Calculated properties

Q: What does r2SCAN+U give for AcCoOsO6 (P312)?
A: The magnetic moment at the Co site is 0.04 μ_B and the magnetic moment at the Os site is 0.86 μ_B.

Task: estimate the r²SCAN result for Nb2Mn3Ru (C2/m).
Answer: mean net atomic charge of Nb from Bader analysis 0.81 e, mean net atomic charge of Mn from Bader analysis -0.07 e and mean net atomic charge of Ru from Bader analysis -1.41 e

Task: estimate the r²SCAN result for Mg3Ag4In2 (P-3m1).
Answer: λ_dip (reflectance) 710 nm and R_min at the reflectivity dip 62 %

Q: What does r²SCAN give for Sc2Ni3Ge (R-3m)?
A: The spectral width of the hyperbolic regime is 0.00 eV and the mean interband ε″ (800–2500 nm) is 40.

Task: estimate the r²SCAN result for RbLa(CO3)2 (C2/c).
Answer: ⟨V_Bader⟩(Rb) 25.7 Å3, ⟨V_Bader⟩(La) 18.5 Å3, ⟨V_Bader⟩(C) 3.3 Å3 and ⟨V_Bader⟩(O) 16.5 Å3

Q: What does r²SCAN give for Mg3ZrPt4 (P4/mmm)?
A: The bulk modulus of elasticity is 136 GPa.

Task: estimate the r2SCAN+rVV10 result for 119Sn Mössbauer spectroscopy of Sn2SiS4 (P21/m).
Answer: mean IS (vs. CaSnO3 or SnO2) 3.67 mm/s

Task: estimate the r²SCAN result for Hf3CSe3 (P21/m).
Answer: electric field gradient V_zz at C -0.34 ×10²¹ V/m² and electric field gradient asymmetry η at the carbon nucleus 0.07